H1 I1 K2 in P4/mmm, no. 123; AM05 (remark: doubtful: the cell and its end members may not have kept one structure); mixing enthalpy with respect to Fm-3m KI and Fm-3m KH: 117.7 meV per atom